Calculated properties

Crystal & System & Method & Remark & Result \\
\hline
third transition state in the aqueous cleavage of the Si-O bond of Si(CH3)2(OH)-OH (a cluster model of a low-k organosilicate) by water & 3 further explicit waters, in pure water, associative path; at this point: H transfer & ωB97M-V/SMD//B3LYP-D4 & - & WBI of the Si–O bond to the leaving group 0.50; charge of the central Si in Knizia's intrinsic atomic orbital scheme 1.67 e; leaving-oxygen IAO charge -0.90 e \\
Rh(100) with one Rh atom 3.7 Å below the surface replaced by Nb & - & BEEF-vdW on rescaled rev-vdW-DF2 geometries & the same calculation in rev-vdW-DF2 missed its lab check on pure metals & E_f(Nb_Rh) with respect to solid Nb and Rh -1.66 eV \\